wurtzite ZnS (space group P63mc), (11-20) surface, 3.8 Å film by DFT-r2SCAN => mean distance to the nearest neighbour 2.244 Å, distance between the film's outermost nuclei 2.146 Å, shortest distance between two atoms 2.244 Å
InP (indium phosphide), film with its surfaces parallel to the (110) planes, thickness ≈ 8 Å, Sb substituted for the outermost P by DFT-PBE => mean distance to the nearest neighbour 2.605 Å, height between the outermost atoms 7.604 Å, distance from a replaced site to the nearest atom of the rest of the film 2.773 Å
Sn4S3O, sheet by DFT-PBEsol => mean distance to the nearest neighbour 2.343 Å, height between the outermost atoms 2.752 Å, lattice constant a 7.919 Å, lattice constant b 8.467 Å, mean distance from O to its 3 nearest neighbours 2.141 Å, mean distance from S to its 3 nearest neighbours 2.661 Å
VSnSe4 (space group C2/m), 2D sheet, 1 monolayer by PBE+D3(BJ) => mean distance to the nearest neighbour 2.550 Å, height between the outermost atoms 3.167 Å, lattice constant a 3.503 Å, lattice constant b 6.579 Å